Relaxed structures from a DFT study of a Si vacancy near the interface of SiO2 on Si0.75Ge0.25(001) strained to Si

They can include metastable forms and reference structures, such as a clean host or a free molecule. Learned potentials proposed many of the starting structures, and made any amorphous part.

A periodic cell (Ge20H6O69Si112, charge -1, net moment 1 μB), relaxed in r2SCAN:
207
Lattice="10.8886 0 0 0 10.8886 0 0.5327 0.1803 30.2467" pbc="T T T"
O 2.816 8.238 0.158
O 8.326 2.75 0.262
Si 4.417 4.157 0.643
Si 1.658 7.142 0.609
Si 3.941 9.357 0.641
Si 1.288 1.337 0.713
Si 7.251 1.603 0.78
Si 7.467 7.427 0.785
Si 9.16 9.155 0.773
Si 9.438 3.821 0.859
Si 2.823 5.458 1.859
Si 2.83 0.09 1.977
Si 8.332 5.574 1.999
Si 0.111 8.257 1.996
Si 5.588 8.252 1.964
Si 5.692 2.82 2.075
Si 8.3 10.899 2.121
Si 0.047 2.649 2.195
Si 4.218 1.456 3.346
Si 1.508 4.118 3.336
Si 4.212 6.825 3.284
Si 7.007 4.203 3.431
Si 9.713 6.86 3.406
Si 1.483 9.619 3.377
Si 6.86 9.6 3.434
Si 9.617 1.332 3.551
Si 2.887 2.819 4.74
Si 2.882 8.229 4.682
Si 8.311 8.245 4.745
Ge 5.519 0.079 4.814
Si 8.325 2.816 4.818
Ge 0.16 5.468 4.789
Ge 5.546 5.507 4.783
Ge 0.142 10.899 4.886
Ge 1.529 1.491 6.214
Ge 6.944 1.464 6.209
Si 4.2 4.137 6.196
Si 9.678 4.127 6.218
Ge 1.554 6.892 6.169
Ge 6.96 6.903 6.192
Si 9.631 9.537 6.224
Si 4.164 9.56 6.17
Si 2.854 0.046 7.564
Si 8.319 0.062 7.583
Si 5.563 2.814 7.585
Si 0.151 2.851 7.644
Si 2.89 5.513 7.596
Si 8.329 5.494 7.572
Si 0.133 8.213 7.574
Si 5.555 8.264 7.573
Si 4.19 1.444 8.901
Si 6.968 4.139 8.938
Si 9.673 6.861 8.945
Si 1.497 9.574 8.929
Si 6.936 9.608 8.932
Si 9.666 1.445 8.952
Si 1.528 4.223 9.027
Si 4.224 6.894 8.968
Ge 5.536 0.086 10.301
Si 2.881 2.787 10.316
Si 8.34 2.823 10.336
Ge 5.606 5.498 10.342
Si 8.315 8.23 10.268
Si 2.881 8.284 10.337
Ge 11.019 10.926 10.337
Ge 11.049 5.628 10.473
Ge 1.602 1.362 11.745
Ge 6.906 1.483 11.712
Si 4.226 4.119 11.711
Si 9.631 9.532 11.669
Si 4.181 9.652 11.733
Si 9.7 4.139 11.764
Ge 7.028 6.873 11.759
Ge 1.533 7.139 11.973
Si 5.542 8.248 13.017
Si 8.204 10.822 12.987
Si 11.065 2.723 13.056
Si 2.898 5.468 13.107
Si 5.561 2.837 13.192
Si 8.468 5.553 13.183
Si 2.742 10.754 13.246
Si 0.803 8.62 14.063
Si 9.618 1.26 14.217
Si 1.556 4.056 14.44
Si 4.256 6.879 14.405
Si 4.184 1.367 14.472
Si 7.048 4.189 14.508
Si 6.881 9.502 14.454
Si 9.838 6.913 14.622
Si 10.812 10.485 15.377
Si 2.598 8.038 15.615
Si 8.357 2.586 15.685
Si 8.216 8.13 15.843
Si 3.053 2.881 15.886
Ge 11.052 5.288 15.931
Ge 5.737 5.694 15.866
Ge 5.522 10.874 15.897
O 1.087 0.49 16.153
Si 10.124 3.372 16.978
Si 3.802 9.541 16.967
Si 7.279 1.091 17.134
Si 4.198 4.501 17.09
Si 9.375 9.667 17.061
Si 1.815 6.447 17.172
Si 0.837 1.667 17.265
O 2.323 2.324 17.298
Ge 6.861 7.136 17.524
O 8.386 10.866 17.632
O 3.027 5.479 17.717
H 2.967 10.456 17.792
O 5.038 3.881 18.347
H 9.772 3.631 18.396
O 10.031 8.924 18.384
O 6.841 1.943 18.463
O 1.135 7.143 18.491
Si 5.203 8.516 18.522
O 0.387 0.984 18.674
Si 6.361 3.349 19.094
O 7.581 4.429 19.119
O 9.582 6.378 19.152
Si 10.637 7.626 19.152
O 5.771 9.846 19.345
Si 8.002 5.995 19.353
O 4.633 7.52 19.716
Si 10.985 1.144 20.251
O 9.395 1.13 20.643
O 5.909 3.077 20.614
O 0.753 2.533 20.743
O 10.998 8.092 20.666
Si 5.618 10.38 20.867
O 4.658 0.779 21.028
O 7.756 6.295 20.954
O 0.746 10.719 20.962
O 3.307 2.992 21.199
Si 4.522 7.653 21.325
O 7.074 10.82 21.392
Si 4.749 2.338 21.451
O 1.584 4.931 21.588
Si 10.946 9.402 21.609
Si 1.798 3.307 21.695
O 3.005 7.263 21.74
O 4.944 9.172 21.732
Si 8.601 0.243 21.757
O 9.381 9.722 21.901
O 5.493 6.64 22.124
Si 6.994 6.106 22.374
Si 2.301 6.04 22.527
O 6.982 4.555 22.864
O 5.211 2.527 22.997
O 0.808 9.117 23.008
O 8.636 1.016 23.175
O 1.503 2.758 23.19
O 3.451 5.229 23.332
O 1.289 6.627 23.642
O 7.641 6.978 23.587
Si 6.196 3.511 23.828
H 1.928 3.179 23.944
Si 0.637 8.01 24.165
O 9.975 7.736 24.433
Si 8.089 1.233 24.672
O 7.197 2.584 24.693
O 5.328 4.378 24.888
Si 3.911 5.14 24.867
Si 8.541 7.226 24.909
O 7.215 10.818 25.13
O 4.055 6.61 25.517
O 1.31 8.53 25.526
O 9.362 1.474 25.648
O 2.743 4.248 25.558
O 8.697 5.827 25.73
O 7.942 8.378 25.892
O 5.433 8.874 25.946
H 2.751 10.56 25.99
Si 6.888 9.587 26.143
O 0.764 2.728 26.385
Si 4.541 7.69 26.626
Si 2.1 9.411 26.629
Si 10.152 2.256 26.82
Si 2.038 3.605 26.857
O 9.338 3.621 27.179
Si 8.963 5.205 27.203
O 3.238 8.416 27.262
O 3.119 2.652 27.585
O 5.292 4.186 27.65
O 6.933 10.226 27.641
O 5.403 6.863 27.733
O 1.635 4.813 27.843
O 1.069 9.963 27.752
O 10.188 6.043 27.893
O 10.319 1.192 28.038
O 5.376 1.482 27.976
O 7.607 5.39 28.058
Si 4.575 2.856 28.259
Si 6.023 5.482 28.323
Si 6.165 0.27 28.726
Si 0.573 5.573 28.793
Si 11.025 10.808 28.774
O 9.933 9.806 29.438
O 1.362 6.785 29.522
O 5.116 10.227 29.539
H 7.723 7.367 29.594
O 7.227 0.977 29.712
O 4.443 3.159 29.845
O 10.893 4.51 29.857
O 5.761 5.416 29.928
O 1.003 0.438 30.029
H 2.36 2.511 30.029

A periodic cell (Ge20H6O69Si112), relaxed in r2SCAN:
207
Lattice="10.8886 0 0 0 10.8886 0 0.5327 0.1803 30.2467" pbc="T T T"
O 2.818 8.216 0.171
O 8.326 2.727 0.27
Si 4.42 4.136 0.646
Si 1.661 7.12 0.617
Si 3.943 9.336 0.644
Si 1.291 1.306 0.718
Si 7.252 1.58 0.782
Si 7.467 7.401 0.785
Si 9.159 9.129 0.775
Si 9.442 3.796 0.858
Si 2.825 5.435 1.865
Si 2.833 0.064 1.985
Si 8.33 5.546 1.998
Si 0.109 8.23 2.003
Si 5.589 8.225 1.963
Si 5.691 2.795 2.079
Si 8.298 10.873 2.123
Si 0.049 2.622 2.195
Si 4.217 1.43 3.349
Si 1.506 4.091 3.335
Si 4.211 6.802 3.285
Si 7.005 4.177 3.432
Si 9.709 6.827 3.408
Si 1.481 9.595 3.38
Si 6.858 9.572 3.433
Si 9.616 1.306 3.549
Si 2.882 2.793 4.74
Si 2.877 8.2 4.683
Si 8.309 8.216 4.74
Ge 5.514 0.046 4.813
Si 8.322 2.784 4.818
Ge 0.151 5.428 4.793
Ge 5.543 5.482 4.782
Ge 0.14 10.876 4.886
Ge 6.937 1.432 6.203
Ge 1.522 1.47 6.217
Si 4.191 4.113 6.189
Si 9.671 4.082 6.229
Ge 1.541 6.861 6.159
Ge 6.959 6.874 6.188
Si 4.154 9.535 6.171
Si 9.63 9.507 6.214
Si 5.557 2.786 7.572
Si 2.868 5.481 7.584
Si 8.326 5.462 7.568
Si 5.546 8.23 7.565
Si 11.014 8.183 7.566
Si 2.841 10.911 7.565
Si 8.318 10.912 7.573
Si 0.142 2.806 7.673
Si 4.175 1.433 8.89
Si 6.961 4.107 8.921
Si 9.672 6.831 8.938
Si 4.203 6.858 8.943
Si 1.485 9.541 8.925
Si 6.925 9.585 8.917
Si 9.648 1.379 8.975
Si 1.502 4.218 9.039
Ge 5.556 0.091 10.271
Si 2.862 2.774 10.303
Si 8.339 2.797 10.325
Ge 5.567 5.451 10.302
Si 8.271 8.161 10.251
Si 2.881 8.257 10.319
Ge 10.989 10.815 10.389
Ge 11.047 5.651 10.509
Ge 1.547 1.365 11.706
Ge 6.899 1.478 11.707
Si 4.19 4.115 11.702
Si 9.681 4.126 11.744
Ge 6.963 6.816 11.72
Si 9.522 9.439 11.707
Si 4.224 9.617 11.668
Ge 1.536 7.221 12.036
Si 11.047 2.727 13.048
Si 5.552 8.236 12.998
Si 8.183 10.816 13.015
Si 8.331 5.447 13.132
Si 2.903 5.495 13.114
Si 2.867 10.856 13.131
Si 5.512 2.809 13.186
Si 1.417 9.14 13.972
Si 9.618 1.263 14.215
Si 1.544 4.076 14.41
Si 4.308 6.874 14.411
Si 9.633 6.895 14.401
Si 4.183 1.393 14.534
Si 6.976 4.127 14.514
Si 6.846 9.511 14.455
Si 10.875 10.54 15.38
Si 2.759 8.126 15.647
Si 8.372 2.609 15.672
Ge 11.027 5.422 15.77
Si 8.204 8.127 15.781
Si 3.018 2.927 15.901
Ge 5.768 5.698 15.877
Ge 5.546 10.9 15.919
O 1.062 0.622 16.185
Si 10.115 3.519 16.912
Si 9.397 9.653 17.003
Si 7.316 1.118 17.126
Si 4.189 4.54 17.079
Si 1.79 6.521 17.088
Si 3.89 9.589 17.06
Si 0.798 1.797 17.293
O 2.3 2.424 17.336
Ge 6.897 7.146 17.526
O 2.991 5.534 17.626
O 8.421 10.869 17.564
H 2.991 10.501 17.815
H 9.74 3.828 18.311
O 5.014 3.905 18.338
O 10.01 8.916 18.34
O 6.84 1.963 18.441
O 1.113 7.166 18.423
Si 5.28 8.537 18.588
O 11.185 1.102 18.671
Si 6.338 3.361 19.088
O 7.559 4.439 19.113
Si 10.631 7.636 19.127
O 9.586 6.381 19.157
Si 8.008 5.993 19.368
O 5.873 9.845 19.414
O 4.697 7.522 19.749
Si 10.94 1.199 20.266
O 5.88 3.078 20.598
O 11.018 8.12 20.622
O 9.358 1.174 20.678
O 0.724 2.574 20.765
Si 5.631 10.398 20.924
O 0.716 10.751 20.917
O 4.641 0.78 21.017
O 7.755 6.291 20.96
O 3.285 2.991 21.205
Si 4.547 7.659 21.361
Si 4.729 2.338 21.451
O 7.052 10.881 21.497
O 1.585 4.954 21.598
Si 10.937 9.425 21.573
Si 1.785 3.33 21.715
O 3.025 7.266 21.738
Si 8.601 0.259 21.798
O 4.947 9.184 21.765
O 9.364 9.72 21.845
O 5.514 6.651 22.165
Si 7.012 6.099 22.394
Si 2.308 6.056 22.539
O 6.987 4.544 22.865
O 5.207 2.524 22.99
O 0.793 9.143 22.971
O 8.709 0.979 23.236
O 1.49 2.78 23.207
O 3.449 5.235 23.343
O 1.3 6.667 23.641
O 7.685 6.963 23.593
Si 6.198 3.498 23.828
H 1.924 3.187 23.964
Si 0.648 8.054 24.153
O 9.995 7.772 24.458
Si 8.095 1.214 24.705
O 7.2 2.562 24.681
O 5.33 4.362 24.888
Si 3.912 5.125 24.877
Si 8.569 7.226 24.924
O 7.204 10.804 25.143
O 4.053 6.588 25.539
O 1.348 8.604 25.486
O 2.744 4.225 25.558
O 9.338 1.457 25.714
O 8.736 5.826 25.739
O 7.94 8.363 25.904
O 5.429 8.855 25.958
H 2.797 10.598 26.061
Si 6.882 9.569 26.153
O 0.759 2.711 26.398
Si 4.533 7.676 26.642
Si 2.119 9.434 26.64
Si 10.151 2.25 26.858
Si 2.035 3.589 26.861
O 9.347 3.622 27.211
Si 8.97 5.205 27.217
O 3.227 8.406 27.271
O 3.116 2.64 27.596
O 5.29 4.173 27.659
O 6.93 10.205 27.653
O 1.631 4.803 27.841
O 5.386 6.853 27.76
O 1.064 9.956 27.758
O 10.183 6.042 27.927
O 5.375 1.467 27.984
O 10.332 1.198 28.086
O 7.601 5.393 28.052
Si 4.573 2.842 28.263
Si 6.019 5.471 28.33
Si 6.161 0.253 28.729
Si 0.576 5.557 28.802
Si 11.027 10.791 28.79
O 9.93 9.783 29.445
O 1.369 6.763 29.535
O 5.11 10.214 29.547
H 7.724 7.341 29.596
O 7.223 0.955 29.721
O 4.439 3.14 29.853
O 10.907 4.487 29.868
O 5.77 5.393 29.94
H 2.36 2.471 30.023
O 1.003 0.389 30.063

A periodic cell (Ge20H6O69Si112), relaxed in r2SCAN:
207
Lattice="10.8886 0 0 0 10.8886 0 0.5327 0.1803 30.2467" pbc="T T T"
O 2.825 8.236 0.155
O 8.338 2.75 0.259
Si 4.423 4.158 0.631
Si 1.665 7.141 0.595
Si 3.95 9.356 0.631
Si 1.292 1.331 0.703
Si 7.261 1.603 0.767
Si 9.451 3.822 0.848
Si 7.474 7.423 0.775
Si 9.167 9.152 0.76
Si 2.832 5.459 1.849
Si 2.839 0.087 1.967
Si 8.342 5.572 1.989
Si 5.598 8.249 1.954
Si 0.119 8.255 1.985
Si 5.701 2.82 2.061
Si 8.31 10.898 2.108
Si 0.061 2.651 2.186
Si 4.229 1.455 3.33
Si 1.519 4.12 3.325
Si 4.222 6.823 3.271
Si 7.016 4.2 3.417
Si 9.722 6.859 3.394
Si 1.495 9.615 3.366
Si 6.871 9.599 3.42
Si 9.629 1.33 3.536
Si 2.9 2.82 4.726
Si 2.898 8.226 4.675
Si 8.321 8.245 4.733
Ge 5.531 0.078 4.798
Si 8.336 2.813 4.805
Ge 0.171 5.468 4.777
Ge 5.557 5.505 4.769
Ge 0.152 10.896 4.871
Ge 1.543 1.487 6.191
Ge 6.951 1.464 6.194
Si 4.214 4.135 6.182
Si 9.688 4.126 6.201
Ge 1.565 6.888 6.156
Ge 6.97 6.899 6.176
Si 9.643 9.537 6.209
Si 4.186 9.56 6.16
Si 2.872 0.05 7.545
Si 8.329 0.061 7.572
Si 0.166 2.844 7.622
Si 5.576 2.813 7.578
Si 2.903 5.511 7.584
Si 8.336 5.489 7.556
Si 0.144 8.212 7.559
Si 5.575 8.259 7.569
Si 4.202 1.444 8.891
Si 9.661 1.459 8.93
Si 6.976 4.142 8.928
Si 9.686 6.854 8.922
Si 1.514 9.577 8.901
Si 6.952 9.615 8.931
Si 1.541 4.209 9.003
Si 4.234 6.89 8.956
Ge 5.541 0.078 10.302
Ge 11.056 0.065 10.309
Si 2.895 2.785 10.309
Si 8.35 2.828 10.338
Ge 5.618 5.503 10.338
Si 8.331 8.205 10.271
Si 2.888 8.287 10.322
Ge 11.049 5.601 10.442
Si 9.605 9.62 11.595
Ge 1.609 1.381 11.75
Ge 6.911 1.485 11.697
Si 4.236 4.122 11.698
Si 4.179 9.647 11.731
Si 9.702 4.145 11.769
Ge 7.03 6.872 11.769
Ge 1.517 7.118 11.912
Si 5.543 8.253 13.018
Si 8.216 10.824 13.026
Si 11.066 2.732 13.064
Si 2.894 5.468 13.109
Si 5.56 2.835 13.211
Si 8.475 5.563 13.191
Si 2.731 10.748 13.237
Si 0.799 8.676 14.082
Si 9.613 1.29 14.238
Si 1.551 4.066 14.447
Si 4.245 6.892 14.399
Si 4.166 1.367 14.483
Si 7.045 4.204 14.517
Si 6.873 9.5 14.468
Si 9.844 6.936 14.633
Si 10.798 10.521 15.418
Si 2.594 8.054 15.617
Si 8.349 2.608 15.708
Si 3.049 2.895 15.9
Ge 11.048 5.303 15.936
Ge 5.73 5.715 15.871
Si 8.217 8.146 15.861
Ge 5.517 10.884 15.905
O 1.082 0.534 16.159
Si 10.118 3.397 16.997
Si 3.795 9.555 16.97
Si 4.195 4.52 17.1
Si 9.365 9.686 17.091
Si 7.265 1.106 17.151
Si 1.803 6.467 17.179
Si 0.834 1.696 17.291
O 2.321 2.352 17.314
Ge 6.86 7.146 17.536
O 8.367 10.88 17.647
O 3.02 5.502 17.71
H 2.956 10.474 17.784
H 9.765 3.674 18.41
O 5.032 3.907 18.354
O 10.018 8.94 18.406
O 6.818 1.959 18.467
O 1.124 7.168 18.487
Si 5.196 8.526 18.532
O 0.379 0.993 18.682
Si 6.348 3.366 19.11
O 7.575 4.439 19.119
O 9.578 6.391 19.15
Si 10.631 7.641 19.171
O 5.754 9.862 19.34
Si 8.002 6 19.369
O 4.625 7.526 19.713
Si 10.983 1.152 20.267
O 9.392 1.135 20.647
O 5.896 3.093 20.623
O 0.751 2.545 20.741
O 11 8.1 20.679
Si 5.614 10.389 20.872
O 4.659 0.789 21.032
O 7.758 6.302 20.962
O 0.747 10.726 20.97
O 3.301 2.996 21.213
Si 4.517 7.657 21.328
O 7.077 10.82 21.38
Si 4.743 2.345 21.467
O 1.581 4.94 21.59
Si 10.948 9.412 21.627
Si 1.791 3.317 21.704
O 3.002 7.269 21.737
O 4.944 9.176 21.727
Si 8.598 0.249 21.763
O 9.382 9.73 21.909
O 5.492 6.641 22.113
Si 6.991 6.11 22.383
Si 2.301 6.045 22.532
O 6.983 4.558 22.864
O 5.215 2.529 23.008
O 0.813 9.124 23.02
O 8.626 1.026 23.176
O 1.484 2.766 23.194
O 3.456 5.234 23.328
O 7.631 6.985 23.593
O 1.298 6.634 23.65
Si 6.2 3.517 23.837
H 1.91 3.176 23.953
Si 0.637 8.012 24.175
O 9.974 7.729 24.421
Si 8.087 1.238 24.677
O 7.201 2.592 24.704
O 5.332 4.388 24.891
Si 3.911 5.143 24.865
Si 8.541 7.228 24.91
O 7.211 10.822 25.127
O 2.746 4.242 25.548
O 4.048 6.612 25.518
O 1.296 8.529 25.543
O 9.363 1.469 25.652
O 8.695 5.828 25.729
O 7.95 8.384 25.892
O 5.438 8.872 25.94
H 2.75 10.559 25.976
Si 6.89 9.588 26.138
O 0.766 2.726 26.381
Si 4.543 7.692 26.623
Si 2.104 9.415 26.629
Si 10.154 2.256 26.819
Si 2.04 3.603 26.849
O 9.342 3.621 27.178
Si 8.965 5.205 27.2
O 3.244 8.423 27.263
O 3.121 2.652 27.583
O 5.293 4.188 27.648
O 6.938 10.226 27.638
O 5.406 6.865 27.73
O 1.64 4.815 27.832
O 1.088 9.975 27.763
O 10.188 6.043 27.893
O 10.325 1.198 28.044
O 5.38 1.484 27.974
O 7.611 5.389 28.06
Si 4.576 2.857 28.252
Si 6.026 5.484 28.316
Si 6.171 0.272 28.716
Si 0.58 5.575 28.781
Si 11.027 10.809 28.773
O 9.933 9.798 29.427
O 1.37 6.786 29.513
O 5.125 10.23 29.536
H 7.732 7.358 29.586
O 7.234 0.977 29.706
O 4.443 3.158 29.842
O 10.91 4.513 29.855
O 5.764 5.42 29.924
H 2.364 2.491 30.005
O 0.981 0.428 30.053

A periodic cell (Ge20H6O69Si112, charge +1, net moment 1 μB), relaxed in r2SCAN:
207
Lattice="10.8886 0 0 0 10.8886 0 0.5327 0.1803 30.2467" pbc="T T T"
O 2.82 8.234 0.163
O 8.331 2.747 0.261
Si 4.418 4.15 0.629
Si 1.66 7.139 0.596
Si 3.946 9.354 0.628
Si 1.29 1.321 0.7
Si 7.256 1.598 0.764
Si 9.447 3.816 0.844
Si 7.468 7.416 0.77
Si 9.16 9.145 0.756
Si 2.826 5.453 1.848
Si 5.592 8.242 1.948
Si 2.836 0.084 1.968
Si 8.334 5.565 1.984
Si 0.111 8.252 1.985
Si 5.695 2.813 2.062
Si 8.304 10.892 2.105
Si 0.056 2.643 2.181
Si 4.221 1.451 3.329
Si 1.51 4.113 3.318
Si 4.213 6.818 3.266
Si 7.007 4.196 3.413
Si 9.711 6.853 3.389
Si 1.486 9.614 3.362
Si 6.863 9.592 3.412
Si 9.621 1.325 3.53
Si 2.889 2.815 4.721
Si 2.884 8.22 4.667
Si 8.308 8.237 4.726
Ge 5.519 0.067 4.79
Si 8.327 2.806 4.798
Ge 0.157 5.458 4.769
Ge 5.545 5.499 4.765
Ge 0.142 10.895 4.869
Ge 1.551 6.879 6.143
Si 4.168 9.556 6.15
Ge 1.53 1.49 6.192
Ge 6.937 1.455 6.179
Si 4.199 4.131 6.175
Si 9.674 4.119 6.196
Ge 6.956 6.893 6.172
Si 9.633 9.528 6.196
Si 2.859 0.046 7.538
Si 0.132 8.204 7.545
Si 8.316 0.047 7.552
Si 0.152 2.848 7.627
Si 5.564 2.805 7.562
Si 2.88 5.502 7.574
Si 8.325 5.481 7.55
Si 5.547 8.246 7.558
Si 4.185 1.447 8.879
Si 9.637 1.449 8.91
Si 6.959 4.133 8.913
Si 4.204 6.878 8.946
Si 9.677 6.85 8.911
Si 1.502 9.563 8.887
Si 6.926 9.609 8.903
Si 1.516 4.227 9.017
Si 8.288 8.177 10.237
Ge 5.547 0.092 10.273
Si 2.883 2.796 10.295
Si 8.333 2.815 10.316
Ge 5.583 5.482 10.312
Si 2.861 8.273 10.319
Ge 11.036 10.93 10.287
Ge 11.029 5.635 10.475
Si 9.5 9.654 11.517
Ge 1.566 1.399 11.704
Ge 6.896 1.487 11.696
Si 4.206 4.128 11.703
Si 9.689 4.12 11.742
Ge 6.991 6.846 11.734
Si 4.217 9.613 11.672
Ge 1.509 7.171 11.995
Si 5.548 8.235 13.006
Si 8.202 10.834 13.025
Si 11.054 2.732 13.058
Si 8.345 5.438 13.131
Si 2.896 5.487 13.126
Si 2.832 10.83 13.125
Si 5.509 2.803 13.199
Si 1.349 9.118 13.988
Si 9.628 1.277 14.233
Si 1.555 4.058 14.434
Si 4.298 6.871 14.416
Si 6.864 9.497 14.447
Si 4.17 1.367 14.538
Si 6.981 4.127 14.53
Si 9.588 6.703 14.647
Si 10.862 10.544 15.41
Si 2.728 8.103 15.646
Si 8.371 2.602 15.696
Si 8.196 8.144 15.838
Si 3.032 2.908 15.922
Ge 11.062 5.316 15.905
Ge 5.764 5.699 15.887
Ge 5.552 10.879 15.917
O 1.085 0.599 16.188
Si 10.112 3.429 16.998
Si 3.876 9.576 17.044
Si 9.407 9.661 17.05
Si 7.306 1.108 17.143
Si 4.202 4.53 17.101
Si 1.805 6.512 17.143
Si 0.827 1.743 17.333
O 2.313 2.404 17.351
Ge 6.884 7.135 17.555
O 8.416 10.869 17.588
O 3.018 5.533 17.656
H 2.991 10.505 17.794
H 9.736 3.741 18.394
O 5.03 3.902 18.351
O 10.025 8.916 18.371
O 6.838 1.958 18.45
O 1.131 7.178 18.463
Si 5.254 8.533 18.593
O 0.354 1.018 18.699
Si 6.349 3.356 19.111
O 7.573 4.434 19.116
O 9.596 6.378 19.154
Si 10.641 7.635 19.167
Si 8.023 5.984 19.388
O 5.841 9.848 19.398
O 4.664 7.52 19.742
Si 10.974 1.164 20.293
O 5.896 3.073 20.616
O 9.385 1.142 20.672
O 11.012 8.11 20.662
O 0.748 2.555 20.753
Si 5.637 10.388 20.924
O 4.66 0.777 21.033
O 7.769 6.289 20.971
O 0.747 10.731 20.97
O 3.302 2.986 21.208
Si 4.534 7.65 21.362
Si 4.742 2.334 21.472
O 7.076 10.847 21.463
O 1.592 4.941 21.595
Si 10.955 9.412 21.628
Si 1.799 3.319 21.716
O 3.015 7.263 21.746
Si 8.613 0.251 21.804
O 4.954 9.171 21.759
O 9.385 9.72 21.9
O 5.51 6.632 22.137
Si 7.007 6.095 22.401
Si 2.31 6.042 22.545
O 6.994 4.541 22.867
O 5.219 2.522 23.008
O 0.82 9.117 23.015
O 8.686 1.012 23.219
O 1.496 2.764 23.202
O 3.464 5.227 23.335
O 7.655 6.972 23.599
O 1.303 6.634 23.656
Si 6.207 3.503 23.844
H 1.919 3.168 23.967
Si 0.646 8.014 24.181
O 9.984 7.737 24.437
Si 8.099 1.225 24.703
O 7.207 2.575 24.705
O 5.34 4.376 24.895
Si 3.919 5.133 24.874
Si 8.556 7.222 24.924
O 7.217 10.807 25.131
O 4.057 6.602 25.526
O 1.314 8.54 25.539
O 2.751 4.234 25.553
O 9.354 1.456 25.701
O 8.71 5.819 25.738
O 7.951 8.37 25.905
O 5.439 8.864 25.944
H 2.765 10.568 26.002
Si 6.892 9.576 26.144
O 0.764 2.725 26.386
Si 4.544 7.686 26.63
Si 2.114 9.418 26.638
Si 10.159 2.256 26.846
Si 2.039 3.599 26.853
O 9.348 3.621 27.206
Si 8.967 5.203 27.213
O 3.246 8.417 27.271
O 3.116 2.648 27.592
O 6.937 10.217 27.643
O 5.29 4.184 27.655
O 5.404 6.863 27.743
O 1.638 4.815 27.834
O 1.087 9.967 27.77
O 10.184 6.047 27.91
O 5.378 1.48 27.974
O 10.344 1.208 28.078
O 7.609 5.388 28.067
Si 4.573 2.852 28.253
Si 6.024 5.481 28.321
Si 6.168 0.267 28.714
Si 0.579 5.573 28.784
Si 11.032 10.8 28.782
O 9.928 9.792 29.428
O 1.368 6.784 29.519
O 5.119 10.23 29.539
H 7.724 7.352 29.582
O 7.228 0.971 29.709
O 4.438 3.148 29.847
O 10.916 4.511 29.864
O 5.764 5.413 29.932
H 2.353 2.477 29.994
O 0.987 0.395 30.075
